Calculated properties

crystal, symmetry, method, heat of formation [eV per atom]
tetragonal La5ZrIn2, P4/mmm, r2SCAN+rVV10, -0.33